First-principles data

crystal & space group & case & expt. & method & remark & result \\
\hline
m-HfO2 & - & (Si_Hf–C_O) defect complex, charge +3, spin 1/2, on the O site with 3 Hf at a mean 2.08 Å, about C1 symmetry, nucleus: Hf with 6 O at 2.02 to 2.23 Å and 1 C at 2.71 Å, 2.71 Å from the atom with the most spin & - & r2SCAN on HSE06 geometries & the isotropic part lacks core polarization & ¹⁷⁷Hf isotropic hyperfine parameter a_iso -15.8 MHz; axial part (A∥ − A_iso)/2 of the ¹⁷⁷Hf hyperfine tensor 4.42 MHz \\
an intermediate of the gas-phase silylation Pt(CH2CHCH2)2 + Si2H6 → Pt(CH2CHCH2)(SiH3) + SiH3CH2CHCH2 & - & singlet, whose only reacting bonds are the old Pt-C and the new Pt-Si & - & PBE0-D3(BJ)//ωB97X-D3(BJ) & not checked against measurements & ΔH(298 K) relative to separated reactants -72.5 kJ mol⁻¹ \\
CHC(C)OH(a) → CHC(C)O(a) + H(a) on the Cu(111) facet & - & - & - & rev-vdW-DF2 & this method missed its lab check & ETS − EIS, with the adsorbed reactant as initial state 1.68 eV \\
am-In2O3 & - & In atom (bonded to 5 O; to 6 O without the defect; 2.70 Å from the defect) at an O vacancy holding two H (charge 0; as two H on metals; the missing O was bonded to 4 In; nearest metals In at 2.1 Å, In at 2.4 Å, In at 2.7 Å, In at 2.8 Å and In at 3.5 Å) & - & DFT-r2SCAN & not checked against measurements; a learned potential made the glass; includes a lasting rearrangement of the glass; with the core hole its sign may differ & initial-state contribution to the In 1s binding energy shift from the average over In atoms in the defect-free film 0.09 eV; defect-induced initial-state shift in the In 1s binding energy of the same atom 0.17 eV \\
Ru interstitial in a-Ta2O5 & - & charge q = +3, EF − E_VBM = Eg/2, mean of the per-cell minimum-energy sites & - & HSE06 on r2SCAN geometries & not checked against measurements; a learned potential made the glass & dissolution energy with respect to a free Ru atom -5.18 eV \\
beta-Si3N4 (0001) surface, 6.0 NH2/nm² + 6.0 NH/nm² & - & reaction N-H* + N-Si(SiCl3)Cl2* → (N)2Si(SiCl3)Cl* + HCl (later ligand exchange; following N-H* + Si2Cl6 → N-Si(SiCl3)Cl2* + HCl; the grafted Si is bonded to one NH of the surface; SiCl3 = trichlorosilyl), lateral cell area of 1.50 nm² & - & RPBE//r2SCAN+rVV10 & not checked against measurements; may be largely strain; other bonds change too & energy of reaction to the separated products 1.44 eV; pre-desorption reaction energy (to adsorbed products) 0.97 eV; desorption energy of the gaseous product 0.47 eV \\
wurtzite GaN with 2.08% Li and 4.17% Hf on the cation sublattice & - & cell and ions relaxed to zero stress, single Ga45Hf2LiN48 SQS cell & - & r2SCAN+rVV10 & not checked against measurements & lattice parameter a 3.195 angstrom; c 5.182 angstrom \\
interstitial H in amorphous In-Ga-Zn oxide (In:Ga:Zn = 1:3:2) & - & 168-atom sample no. 2, Fermi level at the conduction band minimum, against ½H2 & - & DFT-HSE06 & a learned potential made the glass; not checked against measurements; includes a lasting rearrangement of the glass & energy of formation at the most favourable site as a hydroxyl group with two neighbouring trapped electrons (charge -1) 0.23 eV \\
diamond cubic Si & - & point defect Co_Si, net spin moment: 1 μB for charge 0, 2 μB for charge -1 & - & DFT-HSE06 & may be a broken-symmetry spin state; such values missed their lab check & emission FWHM at 0 K for electron capture in charge state 0 0.11 eV; emission FWHM at 0 K for hole capture in charge state -1 0.10 eV \\
polar orthorhombic (Pca21) ZrO2 with Al on 12.5% of the cation sites and F on 6.25% of the anion sites & - & stress-free, one quasi-random Zr28Al4O60F4 cell & - & r2SCAN+rVV10 & the polar phase is strongly distorted; a more distorted form of the stress-free polar phase is lower & volume per cation 33.76 Å³; mean polar off-site displacement of the anion sublattice from fluorite 0.153 angstrom \\
gas-phase reaction Zr(NEtMe)4 → Zr(NEtMe)3 + NEtMe & - & - & - & a collision-limit estimate on PBE0-D3(BJ) & not checked against measurements & log10 of the upper-bound first-order rate constant (s⁻¹) in the high-pressure limit at 200 °C -18.6; log10 of the upper-bound first-order rate constant (s⁻¹) in the high-pressure limit at 300 °C -11.8; log10 of the upper-bound first-order rate constant (s⁻¹) in the high-pressure limit at 400 °C -7.0 \\
the reaction cyclo[CCHCH(O)CH2CH2CH]* + O* → cyclo[CCCH2CH2CH(O)CH]* + OH* on W(110) & - & - & - & rev-vdW-DF2 & not checked against measurements & reaction energy relative to isolated adsorbed species, without coadsorbate interactions 0.37 eV \\
clean (0001) facet of Co & - & reaction Ru(EtCp)2 → C14H17Ru* + H* (by C-H scission; Ru(EtCp)2 = bis(ethylcyclopentadienyl)ruthenium) at a full inhibitor layer of butanethiol (bound by BuSH → C4H9S* + ½ H2; 6.1 per nm²), less one molecule per cell,, 1.47 nm² supercell, gas pressure 10 Pa & - & transition-state theory on r2SCAN+rVV10 & not checked against measurements; an unconfirmed saddle; with estimated vibrations & Arrhenius activation energy of the reaction from the adsorbed state at 250 °C 1.51 eV; log10 of the frequency factor for reaction of the adsorbed molecule in s⁻¹ at 250 °C 13.1; lg(k/s⁻¹) for the reaction starting from the adsorbed state, 250 °C -1.5; log10 of the rate constant of the reverse reaction in s⁻¹ at 250 °C 9.6; log10 of the reactive sticking probability at 250 °C -15.2 \\
bare TiN(100) versus methylated amorphous SiO2 (a model of SiOCH), with 2.8 Si-CH3 and 1.4 OH per nm² & - & initial uptake of bis(ethylcyclopentadienyl)ruthenium after the inhibitor butylphosphonic acid (100 Pa; a layer with a one-molecule gap in each cell wherever it stays, which leaves SiOCH with none), precursor partial pressure 10 Pa & - & transition-state theory on optB88-vdW//r2SCAN+rVV10 (no better than guessing on published processes) & r2SCAN+rVV10 missed its lab check on sticking probabilities; first steps on ideal surfaces, not a film's selectivity; one patch of a glass that a learned potential made; the slab may have a lower form; this approach missed its lab check on selectivity; uptake on SiOCH may be too high; uptake on TiN(100) may be too low & decimal log of the ratio of uptake rates on TiN(100) and on SiOCH at 250 °C -46.6; decimal log of the ratio of uptake rates on TiN(100) and on SiOCH at 350 °C -39.9 \\
SiH3(NMe2) adsorbed on bare θ-TaN(0001), ending in Ta & - & 1.12 intact molecules per nm² & - & rev-vdW-DF2 & the surface is metastable, as it has a lower form; at best metastable, as a reacted form is lower in r2SCAN+rVV10 & closest bonding distance of adsorbate Si to surface Ta 2.58 angstrom \\
adsorbed SF6 on bare amorphous InGaZnO4 & - & 0.86 intact molecules per nm² & - & r2SCAN+rVV10 & one small patch, and a learned potential made the glass & surface deformation energy 0.01 eV; energy cost of distorting the adsorbate from its free geometry to its adsorbed geometry 0.04 eV; interaction energy between the distorted adsorbate and distorted surface -0.54 eV; nonlocal vdW term of the adsorption energy -0.26 eV \\
Ir(111)-mediated dissociation Si(CH3)(OC(CF3)(CHC(CF3)(O)))_ad → SiOC(CF3)(CHC(CF3)(O))_ad + CH3_ad & - & - & - & optB88-vdW//rev-vdW-DF2 & not checked against measurements & reaction energy relative to isolated adsorbed species, without coadsorbate interactions 0.75 eV \\
CoSi & P213 & (310) surface, outer planes as cut: Si/Si/Co/Si at depths of 0.0/0.2/0.3/0.6 Å & CoSi (P213): work function = 4.87 eV (polycrystal) & optB88-vdW//rev-vdW-DF2 & not checked against measurements & work function Φ 4.97 eV \\
third intermediate in the aqueous cleavage of the Si-N bond of Si(NH2)2(OH)-NHSiH3 (a cluster model of silicon nitride) by HF & - & 3 further explicit waters, etchant at 1 mol/L, associative path; at this point: adduct & - & ωB97M-V/SMD//B3LYP-D4 & - & Si(central)–N(leaving) Wiberg index 0.76; net atomic charge of the silicon centre from intrinsic atomic orbitals 1.79 e; IAO charge on the leaving N -1.19 e \\
Mo(NMe2)4 adsorbed on bare β-Mo2N(001) & - & 0.69 intact molecules per nm² & - & rev-vdW-DF2 & the surface is metastable, as it has a lower form & shortest Mo–Mo adsorbate–surface bond 2.58 angstrom \\
layered hexagonal (held flat) GaN with Gd on 16.7% of the cation sites & - & clamped to the wurtzite phase's (0001) plane at +3% biaxial strain, one quasi-random Ga40Gd8N48 cell & - & HSE06 on r2SCAN+rVV10 geometries & this method missed its lab check; 4f levels left out & calculated energy gap (counting any defect levels) 2.37 eV \\
hydrogenated amorphous silicon carbonitride (SiCN:H) with 21% H (modelled as Si46N32C26H28) & - & reaction Si-N + NH3 → Si-NH2 + H-N of one molecule with one Si-N bond, at one 1.84 Å bond picked for a low transition state, with the attacked Si bonded to 1 N and 3 C, and the leaving N to 3 Si at angles of 84° and 132° to the bond & - & r2SCAN on r2SCAN+rVV10 geometries & barely checked against measurements; the glass is a bond-switching model; this glass's gap and easiest reactions may be those of defects; probably about 0.2 eV too low, to judge by coupled cluster on molecules & transition-state energy relative to the gas-phase molecule and pristine glass 0.21 eV; Ea (from the molecule's lowest state next to the bond) 0.28 eV \\
gas-phase reaction TiEt(NMe2)3 → TiEt(NMe2)2 + NMe2 & - & - & - & PBE0-D3(BJ) & - & d_reactant(Ti-N), leaving ligand 1.891 angstrom; total bond order to the leaving ligand (Wiberg-Mayer analysis) 1.00; relaxed force constant of the bond that breaks 311 N/m; Σq_Bader over the atoms of the leaving ligand, reactant state -0.51 e; electronic dissociation energy to frozen fragments 369 kJ mol⁻¹ \\
germanium substituting for zinc together with added hydrogen near the amorphous Al2O3/amorphous InGaZn4O7 interface & - & distance from interface 1 into the amorphous InGaZn4O7: 2.3 Å & - & HISS & one site in one model; one charge is only metastable; the glass itself may hold the carrier; includes a wider rearrangement of the stack; its depth differs with its charge; the same calculation in HSE06 missed its lab check & +3/+2 trap level above the valence band edge of amorphous InGaZn4O7 3.65 eV \\
reaction Pt(MeCp)(CH3)3(g) + 1/2 Si2H6(g) → PtSi(s) + cyclo[C(CH2)CHCHCHCH](g) + 3/2 C2H4(g) + 7/2 H2(g) & - & - & - & CCSD(T) with measured sublimation enthalpies and rev-vdW-DF2's formation energy of the solid & - & ΔH(298 K) of reaction -0.57 eV \\
O-covered TiN(111) (1 ML O in the sites the next N layer would occupy), 1/3 of the O carrying H & - & reaction O-H* + CoCp2 → O-Co(C5H5)* + CpH (CoCp2 = bis(cyclopentadienyl)cobalt), 0.93 nm² supercell, gas pressure 10 Pa & - & transition-state theory on rev-vdW-DF2//r2SCAN+rVV10 & this method missed its lab check on sticking probabilities; from a constrained structure, not a true saddle; with estimated vibrations & log10 of the net rate per site in s⁻¹ at 150 °C, for this reaction in the absence of competing ones -4.7; log10 of the net rate per site in s⁻¹ at 250 °C, for this reaction in the absence of competing ones -3.9; log10 of the net rate per site in s⁻¹ at 350 °C, for this reaction in the absence of competing ones -3.3; log10 of the net rate per site in s⁻¹ at 450 °C, for this reaction in the absence of competing ones -2.8 \\
tetragonal TiAl3 & I4/mmm & Strukturbericht D0_22 & - & PBEsol on rescaled r2SCAN geometries & not checked against measurements & area-normalised bulk conductance in the ballistic limit ([010] direction, 300 K) 0.550 ×10¹⁵ S/m² \\
the gas-phase dissociative ionization e⁻ + SnMeBr3 → SnMeBr2⁺ + Br + 2 e⁻ & - & - & - & r2SCAN-D4//ωB97X-D3(BJ) & not checked against measurements & thermochemical reaction threshold ΔE(0 K) 10.80 eV \\
the reaction RhH(PF3)3* → RhH(PF3)2* + PF3* on Si-terminated MnP-type RhSi(011) (axes b < a < c) & - & - & - & rev-vdW-DF2 & this method missed its lab check & ETS − EIS, with the adsorbed reactant as initial state 0.32 eV \\
*SiHCl → *SiH + *Cl on C54-TiSi2(111) (Si-terminated) & - & - & - & RPBE//rev-vdW-DF2 & not checked against measurements & reaction energy relative to isolated adsorbed species, without coadsorbate interactions 0.33 eV \\
reactant complex of the gas-phase abstraction Ir(MeCp)(chd) + CH3 → Ir(cyclo[C(CH2)CHCHCHCH])(chd) + CH4 & - & doublet; chd: 1,3-cyclohexadiene & - & PW6B95-D3(BJ)//ωB97X-D3(BJ) & not checked against measurements & ΔH(298 K) relative to separated reactants -3.3 kJ mol⁻¹ \\
amorphous oxide with a metal composition of In:Ga:Zn = 3:2:1 & - & O atom (bonded to 3 In and 1 Ga; 2.72 Å from the defect) at an O vacancy (charge 0; the missing O was bonded to 2 In and 2 Ga; nearest metals In at 1.9 Å, Ga at 2.2 Å, In at 2.3 Å, Ga at 2.4 Å and In at 2.9 Å) & - & DFT-r2SCAN & not checked against measurements; a learned potential made the glass; with the core hole its sign may differ & initial-state contribution to the O 1s binding energy shift from the average over O atoms in the defect-free film 0.78 eV; defect-induced initial-state shift in the O 1s binding energy of the same atom 0.11 eV \\